Calculated properties

Ga2SnI6 (R3), two-dimensional (2D) nanosheet, 1-layer-thick film by HISS -> ionization potential 6.73 eV
(100) CsAlH2 surface (Cmcm), film thickness 11.9 Å by DFT (PBEsol) -> ionization potential 2.27 eV
(110) La2Ni2O5 surface (P4_2/m), film thickness 9.3 Å by DFT (r2SCAN) -> ionization potential 2.65 eV
CaFAt (P4/nmm), two-dimensional (2D) nanosheet, 1-layer-thick film by r2SCAN+D3(BJ) -> ionization potential 6.00 eV
(11-20) FrZnAs surface (P-6m2), film thickness 10.6 Å by MS0 -> ionization potential 3.20 eV
(11-20) Sr2AgO2Br surface (R-3m), film thickness 8.0 Å by r2SCAN+D3(BJ) -> ionization potential 4.02 eV
(110) MgSnN2 surface (I-42d), film thickness 5.1 Å by DFT (r2SCAN) -> ionization potential 4.99 eV
(110) Mg2GeO4 surface (Pbam), film thickness 8.9 Å by DFT (LDA) -> ionization potential 5.31 eV
BSe (R-3m), two-dimensional (2D) nanosheet, thickness of 2 layers by r2SCAN+rVV10 -> ionization potential 5.47 eV
(101) BeCu2I4 surface (I-42m), film thickness 21.0 Å by SG4 -> ionization potential 5.15 eV
(010) Ta2SnO6 surface (C2/m), film thickness 5.8 Å by HISS -> ionization potential 6.93 eV
ordered GaTe0.25S0.75 (Cm), two-dimensional (2D) nanosheet, thickness of 2 layers by rVV10 (remark: doubtful) -> ionization potential 4.97 eV
ZrPtSe4 (C2/m), two-dimensional (2D) nanosheet, thickness of 2 layers by r2SCAN+D3(BJ) -> ionization potential 5.57 eV
(010) Ga3AlBAs5 surface (Cm), film thickness 5.8 Å by DFT (r2SCAN) -> ionization potential 5.32 eV
(110) Ba2Ta2O7 surface (C2/m), film thickness 18.6 Å by DFT (PBEsol) -> ionization potential 6.15 eV
CuV2F12, substitutional O impurity at the F site (site 6 of 6) in a sheet, x_O = 8.33% by hybrid DFT (HSE06) (remark: doubtful) -> ionization potential 9.62 eV